First-principles data

Calculations on the initial uptake of (cyclopentadienyl)trimethoxohafnium after the inhibitor acetylacetone (enol) (100 Pa; a layer with a one-molecule gap in each cell wherever it stays) on bare tungsten(110) versus amorphous SiO$_{2}$, OH coverage 4.1 nm⁻² (precursor supplied at 10 Pa) with transition-state theory on rev-vdW-DF2//r2SCAN+rVV10 (no better than guessing on published processes) (remark: this method missed its lab check on sticking probabilities; first steps on ideal surfaces, not a film's selectivity; one patch of a glass that a learned potential made; the slab has a lower form; this approach missed its lab check on selectivity; uptake on W(110) is rough) yield a log10(R_W(110)/R_SiO$_{2}$) for uptake at 150 °C of -0.1, a log10(R_W(110)/R_SiO$_{2}$) for uptake at 250 °C of -1.3 and a log10(R_W(110)/R_SiO$_{2}$) for uptake at 350 °C of -1.6.